Calculated properties

Formula  Symmetry  Case  Theory  Remark  ω_max(Γ) [cm^-1]
O4Ru  I-42m  3 GPa  vdW-DF3-opt2  without LO-TO splitting  939
Be3Hg3Se4Te2  P3m1  -  PBEsol  doubtful: differences from other cells or methods may come from unequal k-meshes, smearings or other settings; without LO-TO splitting  537